Calculated properties

Ta (No. 227) / DFT-HSE06 / electronic density of states near the Fermi level (within about 0.2 eV): 0.945 states/eV per atom
CrCaH6 (No. 148) / DFT-PBEsol / frequency of the lowest Γ-point optical mode (negative values denote imaginary frequencies): -687.4 cm-1
BePb5S3Se3 (No. 156) / DFT-HSE06 / calculated direct band gap: 1.783 eV
ordered AlCl0.5Br2.5 (No. 6) / GW (G0W0@r²SCAN) (remark: doubtful: differences from other cells or methods may come from unequal k-meshes, smearings or other settings) / calculated direct band gap: 7.217 eV